Task: estimate the PBE result for lithium-site lead (Pb_Li) (next to 8 Li) in β-Li3Sb (16.7% Pb-doped).
Answer: lattice constant a 6.884 Å, mean distance from the doped site to its 8 nearest neighbours 2.991 Å and change in volume per atom 15.79 %

Task: estimate the PBEsol result for orthorhombic GeSi3 [Fmm2, orthorhombic].
Answer: lattice constant a 3.884 Å, lattice constant b 9.455 Å and lattice constant c 9.564 Å

Q: What does PBE give for trigonal MoNbCN [P3m1, trigonal]?
A: The lattice constant a is 2.932 Å and the lattice constant c is 5.781 Å.

Q: What does PBE give for germanium-site cadmium (Cd_Ge) in hexagonal Ni2Ge [P63/mmc, hexagonal] (8.33% Cd-doped)?
A: The lattice constant a is 4.053 Å, the lattice constant c is 5.102 Å, the mean distance from the doped site to its 11 nearest neighbours is 2.641 Å and the change in volume per atom is 1.443 %.

Q: What does PBEsol give for tetragonal Ca4PSbO [I4mm, tetragonal]?
A: The lattice constant a is 4.526 Å and the lattice constant c is 15.87 Å.

Q: What does r2SCAN give for trigonal AlGa4InSb6 [P3m1, trigonal]?
A: The lattice constant a is 4.394 Å and the lattice constant c is 21.52 Å.

Task: estimate the r2SCAN result for silicon-site boron (B_Si) (site 3 of 4) in monoclinic Sn2Si4C5Ge [Cm, monoclinic] (12.5% B-doped).
Answer: lattice constant a 17.55 Å, lattice constant b 3.210 Å, lattice constant c 5.933 Å, mean distance from the doped site to its 3 nearest neighbours 1.776 Å and change in volume per atom -3.038 %

Q: What does r2SCAN give for rhombohedral InScN2 [R-3m, rhombohedral]?
A: The lattice constant a is 3.265 Å and the lattice constant c is 15.69 Å.

Task: estimate the PBEsol result for cubic TiSrO3 [Pm-3m, cubic].
Answer: lattice constant a 3.896 Å
As measured, it has a = 3.905 Å (cubic perovskite, above 105 K).

Q: What does r2SCAN give for tetragonal Al8Pd4Th [I4/mmm, tetragonal]?
A: The lattice constant a is 8.886 Å and the lattice constant c is 5.400 Å.

Q: What does PBEsol give for F substituting for N (next to 3 Hf and 3 Zr) in HfZrTiN3 [P3m1] (1 in 12)?
A: The lattice constant a is 3.155 Å, the lattice constant c is 7.646 Å, the mean distance from the doped site to its 6 nearest neighbours is 2.387 Å and the change in volume per atom is 1.297 %.

Q: What does PBEsol give for orthorhombic HfSiO4 [Pmn21, orthorhombic]?
A: The lattice constant a is 2.980 Å, the lattice constant b is 9.139 Å, the lattice constant c is 4.457 Å, the density is 7.402 g/cm³, the mean distance to the nearest neighbour is 1.860 Å and the shortest distance between two atoms is 1.753 Å.
In the lab, HfSiO4 (tetragonal, I41/amd) shows a density of 7 g/cm³ (298 K).

Task: estimate the PBEsol result for aluminum-site mercury (Hg_Al) in trigonal AlGaAs2 [P3m1, trigonal] (-0.8% (0001) epitaxial strain, dopant fraction 1/9).
Answer: lattice constant a 3.979 Å, lattice constant c 6.686 Å, mean distance from the doped site to its 4 nearest neighbours 2.582 Å and change in volume per atom 0.908 %

Task: estimate the PBE result for indium-site cadmium (Cd_In) (site 2 of 4) in rhombohedral AlIn4As5 [R3m, rhombohedral] (25% Cd-doped).
Answer: lattice constant a 4.268 Å, lattice constant c 53.57 Å, mean distance from the doped site to its 4 nearest neighbours 2.673 Å and change in volume per atom -0.649 %

Task: estimate the PBE result for wurtzite BP [P63mc, hexagonal].
Answer: lattice constant a 3.198 Å and lattice constant c 5.304 Å

Task: estimate the PBE+D3(BJ) result for sulfur-site bromine (Br_S) in rhombohedral Sb2STe2 [R3m, rhombohedral] (1/7 substitution).
Answer: lattice constant a 4.201 Å, lattice constant c 28.48 Å, mean distance from the doped site to its 3 nearest neighbours 3.071 Å and change in volume per atom 2.034 %